{"formula": "hydroxylated α-cristobalite SiO₂(101) with 4.9 single silanols per nm²", "case": "etch step (*O)2(*S)SiF + HF(g) → (*O)(*S)SiF2 + *OH (HF breaking the Si-O back bond; S in place of one of the site's O neighbours), 1.63 nm² cell", "xc": "transition-state theory on HSE06-D3(BJ)//r2SCAN+rVV10", "remark": "r2SCAN+rVV10 missed its lab check on barriers", "log10 of the rate per vacant site in s⁻¹ for barrier crossing from the gas phase, 1 Torr and 250 °C": -7.4, "log10 of the rate per vacant site in s⁻¹ for barrier crossing from the gas phase, 1 Torr and 600 °C": -3.4, "log10 k (k in s⁻¹) at 25 °C, starting from the adsorbed state": -15.4, "log10 k (k in s⁻¹) at 250 °C, starting from the adsorbed state": -3.4, "log10 k (k in s⁻¹) at 600 °C, starting from the adsorbed state": 3.0}
{"formula": "the hcp Ru(0001) / B20 PdAl(001) junction", "case": "listed from the bottom up, matched at 15:4 surface cells, strained by up to 1%, each crystal's close-packed rows turned from the last one's by 7°", "xc": "RPBE", "remark": "the same calculation in r2SCAN missed its lab check; an idealized interface", "W_adh, PdAl on Ru [J/m2]": 2.40}
{"formula": "zincblende ZnTe", "case": "nearest-neighbor N_Te–Hᵢ pair, charge 0, C3v symmetry, local vibrational mode: the 3rd highest of 5, 2-fold degenerate", "xc": "DFT-r2SCAN", "harmonic frequency [1/cm]": 488, "ω_harm (64-site cell, 1 k-point) [1/cm]": 485, "ω_harm (defect H → D) [1/cm]": 463, "harmonic vibrational frequency with the defect's ¹⁴N replaced by ¹⁵N [1/cm]": 474}
{"formula": "clean (1̄11)-oriented slab of monoclinic HfO₂", "case": "reaction Hf(dmae)* + Hdmae(g) → Hf(dmae)2* + H* (on O) (dmae = 2-dimethylaminoethoxide) at a top Hf atom (originally bonded to 6 O), 1.31 nm² cell", "xc": "r2SCAN+rVV10", "remark": "not checked against measurements; a state may be metastable; crowded by its periodic images", "ΔE of ligand uptake [eV]": -2.13}
{"formula": "β-Si₃N₄", "sg": "P6₃/m, #176", "case": "Oᵢ", "xc": "DD-RSH-CAM", "remark": "a lower state may be missing; the carriers may be the host's own; a charge may not be stable; this method missed its lab check", "double donor level (+1/+2) above Ev [eV]": 0.51, "double donor level (+1/+2) below Ec [eV]": 6.38, "donor level (0/+1) above Ev [eV]": 0.98, "donor level (0/+1) below Ec [eV]": 5.90}
{"formula": "cubic W", "sg": "Im3̄m, #229", "case": "randomly located nitrogen interstitial defects (N_i), 12.0 per 100 lattice sites", "xc": "DFT-PBEsol", "minimum interatomic distance r_min for N-N pairs [Å]": 2.39, "smallest separation between any nitrogen atom and its nearest tungsten neighbour [Å]": 1.90, "minimum interatomic distance r_min for W-W pairs [Å]": 2.49}
{"formula": "L12 Al₃Sc", "sg": "Pm3̄m, #221", "case": "Si_Al", "xc": "DFT-PBEsol", "remark": "not checked against measurements", "defect relaxation volume [Å³]": -3.7, "(dE_f/dε_∥)_min over orientations, (001) biaxial strain, tension positive [meV/%]": 26, "largest (most positive or least negative) strain derivative of the formation energy among defect orientations, (001) biaxial tension [meV/%]": 46, "strain derivative of the defect formation energy for uniaxial stress along [100] (tensile strain positive), minimum over defect orientations [meV/%]": 2, "rate of change of the formation energy with uniaxial-stress tensile strain along [100], highest value over orientations [meV/%]": 19}
{"formula": "Ta substituting for one W atom at a depth of 5.1 Å in Si-terminated tetragonal WSi₂(112)", "xc": "r2SCAN+rVV10 on rescaled rev-vdW-DF2 geometries", "remark": "the same calculation in rev-vdW-DF2 missed its lab check on pure metals", "substitutional energy of Ta at the W site (μ_Ta and μ_W from the pure solids) [eV]": -0.04}
{"formula": "dimerized Si(100)-(2×1) with one terminal Si-I bond per dimer atom", "case": "etch step (*Si)2(*SiI)SiI + I2(g) → (*Si)(*SiI)SiI2 + *SiI (I2 breaking the Si-Si back bond), 1.18 nm² cell", "xc": "rev-vdW-DF2//r2SCAN+rVV10", "remark": "not checked against measurements; includes the strain of a crowded layer", "E_ads = E(surface + reactant) − E(surface) − E(reactant) [eV]": -0.35}
{"formula": "S substituting for Mo at the coincidence interface of tetragonal MoSi2(110) with two sheets of graphene", "case": "most stable site, one solute atom per 0.71 nm², matched at 4:13 surface cells, rotated by 13.9°, graphene strained by 2.1% and 1.8%", "xc": "r2SCAN+rVV10", "remark": "an idealized interface, with no sites tried inside the graphene", "nearest Si neighbor distance of the S solute [Å]": 2.13, "nearest Mo neighbor distance of the S solute [Å]": 2.52, "nearest C neighbor distance of the S solute [Å]": 2.66, "q_Bader of the S solute [e]": -1.40, "Voronoi polyhedral volume of the S solute atom [Å³]": 18.2}
{"formula": "alpha-AlF₃", "case": "La_Al, in the growth that favours it most, with chemical potentials relative to the elements of -2.52 eV for La and 0 eV for Al", "xc": "r2SCAN with HSE06 band edges + a polaron self-interaction correction", "remark": "not converged with the cell's size; not checked against measurements", "defect formation energy ΔHD,q (q = +1, EF = EV) [eV]": 0.88}
{"formula": "Xe + Lu system (two neutral atoms in free space)", "case": "lowest electronic state found", "xc": "scalar-relativistic r2SCAN", "highest occupied one-electron energy level at an internuclear separation of 0.4 Å [eV]": -4.73, "highest occupied one-electron energy level at an internuclear separation of 0.45 Å [eV]": -2.95, "highest occupied one-electron energy level at an internuclear separation of 0.5 Å [eV]": -2.83, "highest occupied one-electron energy level at an internuclear separation of 0.6 Å [eV]": -4.18, "highest occupied one-electron energy level at an internuclear separation of 0.7 Å [eV]": -3.80, "highest occupied one-electron energy level at an internuclear separation of 0.8 Å [eV]": -3.60}